First-principles data

With PBEsol (partly with r2SCAN force constants) + T-matrix and Boltzmann transport, we obtain for Sb(C) in 3C-silicon carbide (charge state +1, free-carrier scattering neglected) (remark: the same calculation in r2SCAN missed its lab check on dopants that give free carriers; the defect's scattering is probably a little low; may not be converged in the phonon mesh) a lattice thermal conductivity at 300 K (1e17 defects/cm³) of 477 W/(m K), a lattice thermal conductivity at 300 K (1e18 defects/cm³) of 446 W/(m K), a lattice thermal conductivity at 300 K (1e19 defects/cm³) of 346 W/(m K) and a lattice thermal conductivity at 300 K (1e20 defects/cm³) of 167 W/(m K).